According to r2SCAN meta-GGA, wolframite-type ScTaO$_{4}$ (space group P2/c) (face: (1 2 -1)) has a mean surface energy of the equilibrium shape of 1.27 J/m², a share of the equilibrium shape on its main form of face of 24 %, a flatness of the equilibrium shape of 1.165, an elongation of the equilibrium shape of 1.29, a sphericity of the equilibrium shape of 0.93 and a formation energy of a 5 nm particle of -3.363 eV per atom.

At the r2SCAN meta-GGA level, hexagonal CdTi$_{3}$N$_{2}$ (space group P6$_{3}$/mmc) (face: (0 0 1)) shows a mean surface energy of the equilibrium shape of 1.77 J/m², a share of the equilibrium shape on its main form of face of 43 %, a flatness of the equilibrium shape of 1, an elongation of the equilibrium shape of 1.01, a sphericity of the equilibrium shape of 0.90 and a formation energy of a 5 nm particle of -1.198 eV per atom.